Simulation summary

According to r²SCAN, TaMg2N3 in Cmc2_1 has a r2SCAN-BTE phonon thermal conductivity at 300 K, maximised over all directions of 38.45 W/(m·K). According to r²SCAN, CaNb2O4 in Pbcn (temperature: 300) has a r2SCAN-BTE phonon thermal conductivity at 300 K, maximised over all directions of 22.04 W/(m·K), an isotope-pure κph at T = 300 K, averaged over directions (BTE, r2SCAN) of 15.38 W/(m·K), a r2SCAN BTE 4ph share of heat-carrying phonon scattering at T = 300 K of 3.9 %, a MFP below which phonons contribute 50% of κ_lat at 300 K (r²SCAN, BTE) of 33.3 nm, an a-axis lattice thermal conductivity at 300 K (r2SCAN, phonon BTE) of 4.49 W/(m·K) and a lattice thermal cond. κ_latt ∥ b (T = 300 K, r2SCAN, Boltzmann eq.) of 18.83 W/(m·K). According to r²SCAN, chalcopyrite GaCuTe2 in I-42d (temperature: 300) has a r2SCAN-BTE phonon thermal conductivity at 300 K, maximised over all directions of 11.87 W/(m·K), an isotope-pure κph at T = 300 K, averaged over directions (BTE, r2SCAN) of 12.09 W/(m·K), a r2SCAN BTE 4ph share of heat-carrying phonon scattering at T = 300 K of 14.7 %, a MFP below which phonons contribute 50% of κ_lat at 300 K (r²SCAN, BTE) of 178.5 nm, an a-axis lattice thermal conductivity at 300 K (r2SCAN, phonon BTE) of 11.84 W/(m·K) and a lattice thermal cond. κ_latt ∥ b (T = 300 K, r2SCAN, Boltzmann eq.) of 11.84 W/(m·K). As measured, GaCuTe2 (I-42d) has a thermal conductivity of 0.064 W/(cm K) (chalcopyrite). At the r²SCAN+rVV10 level, In5CuTe8 in P-42m shows a r2SCAN-BTE phonon thermal conductivity at 300 K, maximised over all directions of 2.46 W/(m·K). According to r²SCAN, AgCuHgSiS4 in I-4 has a r2SCAN-BTE phonon thermal conductivity at 300 K, maximised over all directions of 0.91 W/(m·K). According to r²SCAN, Ba5Al6O14 in Cmc21 has a r2SCAN-BTE phonon thermal conductivity at 300 K, maximised over all directions of 3.49 W/(m·K). According to r²SCAN, ZnCu2SiSe2S2 in P1 (temperature: 300) has a r2SCAN-BTE phonon thermal conductivity at 300 K, maximised over all directions of 5.29 W/(m·K), an isotope-pure κph at T = 300 K, averaged over directions (BTE, r2SCAN) of 5.06 W/(m·K), a r2SCAN BTE 4ph share of heat-carrying phonon scattering at T = 300 K of 10.7 %, a MFP below which phonons contribute 50% of κ_lat at 300 K (r²SCAN, BTE) of 127.0 nm, an a-axis lattice thermal conductivity at 300 K (r2SCAN, phonon BTE) of 5.04 W/(m·K) and a lattice thermal cond. κ_latt ∥ b (T = 300 K, r2SCAN, Boltzmann eq.) of 4.89 W/(m·K). According to r²SCAN, monoclinic CrSrO4 has a r2SCAN-BTE phonon thermal conductivity at 300 K, maximised over all directions of 1.63 W/(m·K). At the r²SCAN level, ZrHf3O8 in I-42m shows a r2SCAN-BTE phonon thermal conductivity at 300 K, maximised over all directions of 3.26 W/(m·K). According to r²SCAN, ZnCN2 in I-42d has a r2SCAN-BTE phonon thermal conductivity at 300 K, maximised over all directions of 7.37 W/(m·K). At the r²SCAN level, SrTeO3 in R-3 shows a r2SCAN-BTE phonon thermal conductivity at 300 K, maximised over all directions of 1.03 W/(m·K). At the r²SCAN level, Al4CdAs4S in Cm (temperature: 300, grain: 20) shows a r2SCAN-BTE phonon thermal conductivity at 300 K, maximised over all directions of 15.37 W/(m·K), an isotope-pure κph at T = 300 K, averaged over directions (BTE, r2SCAN) of 11.88 W/(m·K), a r2SCAN BTE 4ph share of heat-carrying phonon scattering at T = 300 K of 12.4 %, a MFP below which phonons contribute 50% of κ_lat at 300 K (r²SCAN, BTE) of 178.2 nm, an a-axis lattice thermal conductivity at 300 K (r2SCAN, phonon BTE) of 10.14 W/(m·K) and a lattice thermal cond. κ_latt ∥ b (T = 300 K, r2SCAN, Boltzmann eq.) of 15.37 W/(m·K).